Computed values

Compound; System; Theory; Remark; Lowest single-hop vacancy migration barrier, charge 0 [eV]
an O vacancy in amorphous InGaZnO4 of low density (5.24 g/cm³); mean over sites; HISS; "a learned potential made the glass; not checked against measurements; in r2SCAN it would probably ionise first at most sites; a larger cell would probably lower r2SCAN's barrier at most sites"; 1.76